Calculated properties

When RuRhSb₂ (Pmn2₁, no. 31) (element: Sb) is calculated with r2SCAN+rVV10, harmonic, the root-mean-square displacement of Sb along one axis at 298 K by r2SCAN with dispersion forces is 0.063 Å.